Computed values

| Compound | Symmetry | Case | Functional | Remark | Result | expt. |
|---|---|---|---|---|---|---|
| Zn7S4Se2Te | No. 160 | neutral sulfur vacancy defect (site 3 of 4), calculated in a cell of 42 atoms | r²SCAN | - | mean outward shift of the defect site's first shell of neighbours -0.204 Å; largest shift of a host atom 0.696 Å | - |
| zinc-blende ZnS(110) slab | No. 216 | 9.5 Å thick layer | PBE+D3(BJ) | doubtful: it includes the strain energy of another functional's geometry | surface energy 0.80 J/m2 | - |
| hexagonal Na3P(0001) slab | - | 8.8 Å thick layer | PBEsol | - | ionization energy 2.67 eV | - |
| B1 NbC(001) slab | - | 13.4 Å thick layer | r²SCAN | doubtful: it includes the strain energy of another functional's geometry | surface energy 1.39 J/m2 | NbC (Fm-3m): mean surface energy 2.35 J/m² |
| MnNi2Ge2(001) slab | No. 63 | 9.6 Å thick layer | r²SCAN | doubtful | work function 4.70 eV | - |
| TlGaTeS | R3m | sheet, 2 layers | PBEsol+D3(BJ)-ATM | - | work function 4.44 eV | - |
| Sn3MoO8 | No. 71 | - | LAK | doubtful: it includes the strain energy of another functional's geometry | formation energy -1.99 eV/atom | - |
| Ge2SbAsTe5 | P3m1 | neutral As-on-Ge antisite (site 2 of 2), 36-atom cell | rev-vdW-DF2 | - | mean outward shift of the defect site's first shell of neighbours -0.023 Å; largest shift of a host atom 0.083 Å | - |
| L21 Co2MnGa | - | cadmium dopant on a gallium site, substitution level 1/8 | SevenNet-0 (machine-learned potential) | - | substitution energy 2.18 eV | - |
| In2GaAlSb3As | No. 8 | - | vdW-DF-C09 | - | density of states within about 0.4 eV of the Fermi level 0.061 states/eV per atom; energy of mixing from In2GaAlSb4 and In2GaAlAs4 in the R3m structure 29.35 meV/atom | - |
| rock-salt ScSb(001) slab | - | 17.7 Å thick layer | PBE | - | surface energy 0.53 J/m2 | - |
| GaCCl | P-3m1 | sheet, 2 layers | rev-vdW-DF2 | - | cleavage energy 0.25 J/m2 | - |
| MgAg3 | - | (100)-oriented film, thickness of about 8 Å, with substitution of the outermost Mg by Ca | PBEsol | - | theoretical band gap 0.00 eV | - |
| Heusler Co2FeGe | Fm-3m | (110) surface, 8.0 Å film | revPBE | - | density of states within about 0.2 eV of the Fermi level 0.533 states/eV per atom; spin polarisation near the Fermi level -19.99 %; largest spin moment on one atom 2.909 μB | - |
| Ta2NbN3 | No. 8 | carbon dopant on a nitrogen site (next to 1 Nb and 5 Ta), 16.7% C doping | SCAN | doubtful | density of states within about 0.4 eV of the Fermi level 0.268 states/eV per atom | - |
| Cs2IBr | No. 123 | - | PBEsol | - | bulk modulus 11 GPa | - |
| NiAl | - | (11-20) film, about 8 Å thick ({110} on the underlying cubic axes) | PBE | - | lattice constant a 4.209 Å; lattice constant b 4.731 Å; mean distance to the nearest neighbour 2.455 Å; height between the outermost atoms 6.938 Å | - |
| ZrO2 | No. 68 | yttrium dopant on a zirconium site, +1.5% equibiaxial strain parallel to (110), Y doping level 25% | PBE | - | lattice constant a 5.200 Å; lattice constant b 5.200 Å; lattice constant c 5.359 Å; mean distance from the doped site to its 4 nearest neighbours 2.258 Å; change in volume per atom 2.574 % | - |
| Si2GeN4 | P21/m | (010) surface, 5.9 Å film | PET-OMAD-S (machine-learned potential) | - | surface energy 2.48 J/m2 | - |
| Sn3SSe3Te2 | - | arsenic dopant on a selenium site (site 3 of 3) in a sheet, 11.1% As doping | r²SCAN | - | height between the outermost atoms 3.506 Å; mean distance from the doped site to its 3 nearest neighbours 2.697 Å; change in area per atom -1.231 % | - |
| IrPt(100) slab | No. 12 | 9.0 Å thick layer | PBE | - | density of states within about 0.2 eV of the Fermi level 1.490 states/eV per atom | - |
| Hg2SeTe(110) slab | No. 26 | 3.9 Å thick layer | PBE+D3(BJ) | - | ionization energy 5.18 eV | - |
| Ta2O5(110) slab | No. 65 | 11.0 Å thick layer | PBE | - | ionization energy 6.46 eV | - |
| Ag6Cr2O8BrCl | No. 99 | - | LDA | - | volume 14.8 Å³/atom | - |